Calculated properties

Hf3S4Te2 (space group P3m1)
functional: r²SCAN+D3(BJ)-ATM
density of states N(E) averaged over approximately E_F ± 0.4 eV: 0.192 states/eV per atom

MnCrV2 (space group Fm-3m)
functional: LDA
density of states N(E) averaged over approximately E_F ± 0.2 eV: 0.655 states/eV per atom
mean Fermi velocity ⟨v_F⟩: 4.387 10⁵ m/s